{"compound": "Lu2Sc6CrN9", "space_group": "R-3", "method": "hybrid DFT (HSE06)", "HSE06 Young's modulus [GPa]": 392, "modulus of rigidity [GPa]": 165.2, "HSE06 bulk modulus [GPa]": 210}